When AlIn (space group P4/mmm) is calculated with SevenNet-0 (machine-learned potential) (remark: doubtful: the cell and its end members may not have kept one structure), the ΔE_mix vs. Fm3̄m Al and Fm3̄m In is 178.4 meV/atom. When ordered Al₀.₂₅In₀.₇₅ (space group Pm3̄m, cubic) is calculated with PET-MAD-S 1.6 (machine-learned potential) (remark: doubtful: the cell and its end members may not have kept one structure), the ΔE_mix vs. Fm3̄m Al and Fm3̄m In is 134.4 meV/atom.